Calculated properties

crystal  symmetry  system  functional  Sr surface-atom displacement along the outward normal, referenced to the slab center [angstrom]
SrAu2Ge2  I4/mmm  (101) surface, ending in half a plane of Sr over Au  r²SCAN  -0.24